DFT results

Crystal	Space group	Theory	Mass density [g/cm³]	⟨d_NN⟩ [angstrom]	Unit-cell edge length a [angstrom]	b-axis length [angstrom]	Cell length c [angstrom]	First-shell ⟨d⟩ at the Fe site [angstrom]
Fe5Ga3	Cmmm	PBEsol	8.783	2.437	5.701	8.060	4.020	2.583